According to r²SCAN, ZrNbSn (space group I4/mmm) has a nearest-neighbour Nb–Nb distance of 2.86 Å and a first-neighbor distance r(Zr–Sn) of 2.92 Å.

According to r²SCAN, HfZrPt2 (space group Amm2) has a first-neighbor distance r(Zr–Pt) of 2.75 Å and a first-neighbor distance r(Hf–Pt) of 2.76 Å.

According to r2SCAN+U+rVV10, CsCuFe2I8 (space group C2/m) has a first-neighbor distance r(Fe–I) of 2.56 Å, a first-neighbor distance r(Cu–I) of 2.69 Å and a first-neighbor distance r(Cs–I) of 3.84 Å.

At the r²SCAN level, Ca4ZnIn2 (space group R-3m, rhombohedral) shows a first-neighbor distance r(Ca–In) of 3.24 Å and a first-neighbor distance r(Ca–Zn) of 3.26 Å.

According to r2SCAN+U+rVV10, Cu(NH3)2CO3 (space group P2_1/c, monoclinic) has a first-neighbor distance r(N–H) of 1.02 Å, a first-neighbor distance r(C–O) of 1.26 Å and a first-neighbor distance r(Cu–N) of 1.98 Å.

At the r²SCAN level, Ca2HfRh5Si2 (space group P4/mbm, tetragonal) shows a first-neighbor distance r(Rh–Si) of 2.38 Å, a first-neighbor distance r(Hf–Rh) of 2.80 Å and a first-neighbor distance r(Ca–Si) of 2.86 Å.

At the r²SCAN level, Cs2UNb3O12 (space group R-3m, rhombohedral) shows a first-neighbor distance r(Nb–O) of 1.96 Å, a first-neighbor distance r(U–O) of 2.06 Å and a first-neighbor distance r(Cs–O) of 3.28 Å.

At the r2SCAN+rVV10 level, K3BiPu2Te6 (space group C2/m) shows a first-neighbor distance r(Bi–Te) of 3.15 Å, a first-neighbor distance r(Pu–Te) of 3.15 Å and a first-neighbor distance r(K–Te) of 3.50 Å.

According to r²SCAN, Mg3TiZn8 (space group P3m1, trigonal) has a nearest-neighbour Zn–Zn distance of 2.49 Å, a first-neighbor distance r(Ti–Zn) of 2.91 Å and a first-neighbor distance r(Mg–Zn) of 2.93 Å.

At the r²SCAN level, EuCd (space group Pm-3m, cubic) shows a first-neighbor distance r(Eu–Cd) of 3.38 Å.

At the r²SCAN level, YIr3P (space group I4mm, tetragonal) shows a first-neighbor distance r(Ir–P) of 2.21 Å and a first-neighbor distance r(Y–Ir) of 2.94 Å.

At the r²SCAN level, LaMg3Ni2 (space group C2/m, monoclinic) shows a nearest-neighbour Ni–Ni distance of 2.38 Å, a first-neighbor distance r(Mg–Ni) of 2.65 Å and a first-neighbor distance r(La–Ni) of 2.88 Å.

At the r²SCAN level, Ag2CrTi2S6 (space group C2/m, monoclinic) shows a first-neighbor distance r(Cr–S) of 2.40 Å, a first-neighbor distance r(Ti–S) of 2.40 Å and a first-neighbor distance r(Ag–S) of 2.45 Å.

At the r²SCAN level, MgAg3 (space group I4/mmm) shows a nearest-neighbour Ag–Ag distance of 2.91 Å and a first-neighbor distance r(Mg–Ag) of 2.91 Å.

According to r²SCAN, Li6WP4 (space group P6_3mc, hexagonal) has a first-neighbor distance r(W–P) of 2.28 Å and a first-neighbor distance r(Li–P) of 2.55 Å.

At the r²SCAN level, Fe5Pt (space group Cmmm, orthorhombic) shows a nearest-neighbour Fe–Fe distance of 2.48 Å and a first-neighbor distance r(Fe–Pt) of 2.55 Å.

According to r²SCAN, SrPd2In2 (space group P4/nmm, tetragonal) has a first-neighbor distance r(Pd–In) of 2.65 Å and a first-neighbor distance r(Sr–Pd) of 3.42 Å.

At the r2SCAN+rVV10 level, Tl3Ag2PaSe6 (space group C2/m, monoclinic) shows a first-neighbor distance r(Ag–Se) of 2.63 Å, a first-neighbor distance r(Pa–Se) of 2.75 Å and a first-neighbor distance r(Tl–Se) of 3.17 Å.

According to r2SCAN+rVV10, Cs2CuBrCl3 (space group I4mm, tetragonal) has a first-neighbor distance r(Cu–Cl) of 2.32 Å, a first-neighbor distance r(Cu–Br) of 2.48 Å and a first-neighbor distance r(Cs–Cl) of 3.42 Å.

According to r²SCAN, Zr4SnGeC2 (space group P-6m2) has a first-neighbor distance r(Zr–C) of 2.31 Å, a first-neighbor distance r(Zr–Ge) of 2.88 Å and a first-neighbor distance r(Zr–Sn) of 3.10 Å.

According to r²SCAN, Ca2CoRh2 (space group Immm) has a first-neighbor distance r(Co–Rh) of 2.47 Å and a first-neighbor distance r(Ca–Rh) of 3.01 Å.

At the r2SCAN+U+rVV10 level, Rb3LiCr2Br9 (space group P-3m1, trigonal) shows a first-neighbor distance r(Cr–Br) of 2.53 Å, a first-neighbor distance r(Li–Br) of 2.68 Å and a first-neighbor distance r(Rb–Br) of 3.66 Å.

At the r²SCAN level, NpSnF6 (space group Fm-3m, cubic) shows a first-neighbor distance r(Np–F) of 2.18 Å and a first-neighbor distance r(Sn–F) of 2.38 Å.

At the r²SCAN level, Gd3Au4Al2 (space group C2/m) shows a first-neighbor distance r(Au–Al) of 2.57 Å and a first-neighbor distance r(Gd–Au) of 3.01 Å.